Crystal & Symmetry & Functional & Result & experiment \\
\hline
TiAl3-type TaGa$_3$ & - & GGA-PBE & density of states within about 0.2 eV of the Fermi level 0.224 states/eV per atom; mean Fermi velocity 4.433 10⁵ m/s & - \\
Mn & Im$\bar{3}$m & MS2 & density of states within about 0.2 eV of the Fermi level 1.517 states/eV per atom; mean Fermi velocity 4.302 10⁵ m/s; largest spin moment on one atom 0.000 μB & Mn (γ): ordered moment = 2.3 μB (for Mn, antiferromagnetic state) \\